Relaxed structures from a DFT study of the gas-phase oxidative addition Ru(C2H5)Cp(CO) + CH3OH → RuH(C2H5)(CH3O)Cp(CO)

They can include metastable forms and fragments. Learned potentials proposed many of the starting structures.

A free molecule (9 C, 14 H, 2 O and 1 Ru atoms, singlet), relaxed in ωB97X-D3(BJ):
26
pbc="F F F"
Ru 0.25 -0.225 0.249
C 0.903 0.405 -1.673
H -0.03 0.31 -2.246
H 1.644 -0.296 -2.091
C 1.409 1.837 -1.736
H 1.583 2.154 -2.78
H 0.664 2.521 -1.302
H 2.359 1.966 -1.19
C -1.987 1.653 0.553
H -2.352 1.002 1.377
H -1.429 2.489 1.026
H -2.878 2.094 0.066
O -1.245 0.97 -0.412
C -1.441 -1.782 0.447
H -2.471 -1.514 0.212
C -0.479 -2.233 -0.5
H -0.66 -2.432 -1.555
C 0.768 -2.356 0.186
H 1.705 -2.702 -0.248
C 0.564 -1.966 1.552
H 1.319 -1.98 2.338
C -0.819 -1.627 1.712
H -1.303 -1.302 2.632
C 0.857 1.175 1.32
O 1.274 1.99 2.005
H 1.795 -0.148 0.057
